N12 run on tetragonal In5P4Sb (space group No. 119) finished: heat of formation = -0.12 eV atom⁻¹
PET-MAD-S 1.6 (machine-learned potential) run on trigonal MgScZr (space group No. 156) finished: heat of formation = 0.02 eV atom⁻¹